First-principles data

According to SCAN, ordered In0.5Ga0.25Al0.25P in P-42m, #111 has a calculated direct band gap of 1.532 eV. At the HSE06@PBE level, Li2PdH4 in I4/mmm, #139 ((001)-plane biaxial strain: +3%) shows a calculated direct band gap of 3.290 eV. At the GGA-PBEsol level, CsRbSnClI5 in Imm2, #44 (remark: doubtful: the gap is so narrow that the bands may be crossed or inverted) shows a calculated direct band gap of 0.130 eV. At the GW (G0W0 from PBE) level, ScInAlN3 in P3m1 shows a calculated direct band gap of 3.557 eV. According to GGA-PBEsol, ScGaO3 in C2/m, #12 ((010)-plane biaxial strain: +2.4%) has a calculated direct band gap of 3.149 eV. At the PBE0@PBE level, ZnSiO3 in Ibam (+2% biaxial strain in the (100) plane) shows a calculated direct band gap of 6.238 eV. As measured, unstrained TiO2 (anatase, I41/amd) has a smallest direct gap of 3.5 eV. According to GGA-PBEsol, TiO2-II in Pbcn (-1.5% biaxial strain in the (001) plane) has a calculated direct band gap of 2.589 eV. At the PBE0@PBE level, HfMoO5 in C2, #5 (external pressure of 8 GPa) shows a calculated direct band gap of 4.518 eV. At the PBE+D3 level, a 2D sheet of ordered GaSe0.5S0.5 shows a calculated direct band gap of 2.265 eV. At the HSEsol level, Ba2TiSnO6 in P4/mmm, #123 (remark: doubtful: the step to a band edge, which was taken from another method's bands, may not hold here) shows a calculated direct band gap of 4.329 eV. At the optB88-vdW level, HfZr2GeO8 in P-4m2, #115 (external pressure of 10 GPa) shows a calculated direct band gap of 1.204 eV. At the PBE+D3(BJ) level, ordered CdSe0.5Te0.5 in R3m, #160 shows a calculated direct band gap of 0.169 eV. At the HSE06@PBE level, ordered Ge0.5Si0.5O2 in I-4, #82 (under biaxial strain of +2.25% in the (001) plane, other dimensions fixed) shows a calculated direct band gap of 6.431 eV. According to HSE06@PBE, RbNaSe in Cmcm, #63 has a calculated direct band gap of 2.015 eV. According to rev-vdW-DF2, ordered PbS0.375Se0.625 in Pm, #6 ((001)-plane biaxial strain: -0.8%) has a calculated direct band gap of 0.271 eV. At the PBE0 level, InScO3 in R3c, #161 (at the lattice parameters of InAlO3) shows a calculated direct band gap of 6.006 eV.